DFT results

When the point defect Mo_Hf in monoclinic hafnium(IV) oxide (charge 0, spin 1, about C1 symmetry, nucleus: Mo with 7 O at 2.01 to 2.19 Å, part of the defect and with the most spin) is calculated with PBEsol on HSE06 geometries (remark: not checked against measurements; the sign means little, as η is near 1), the quadrupole coupling eQVzz/h of ⁹⁵Mo is -3.90 MHz.
When the point defect Mo_Si in diamond cubic elemental silicon [Fd-3m] (charge 0, spin 1, about Td symmetry, nucleus: Mo with 4 Si at 2.44 to 2.45 Å, part of the defect and with the most spin) is calculated with DD-PBE0 on HSE06 geometries (remark: not checked against measurements), the quadrupole coupling eQVzz/h of ⁹⁵Mo is 0.00 MHz.